DFT results

supported Co cluster of 5 atoms on α-SiO₂(101) (cristobalite) with 4.9 single SiOH/nm², unreacted with the surface / rev-vdW-DF2 (remark: the same calculation in r2SCAN+rVV10 missed its lab check; may include a change of the surface itself; rests on an intact structure that is metastable against reacting with the surface; the flat form isn't level) / heaped or upright form energy, taken relative to the flat-lying form: -0.99 eV
a 4-atom Ag cluster on β-Si3N4(10-10) with 4.5 NH2 and 4.5 NH per nm², unreacted with the surface / rev-vdW-DF2 (remark: the same calculation in r2SCAN+rVV10 missed its lab check) / heaped or upright form energy, taken relative to the flat-lying form: 0.42 eV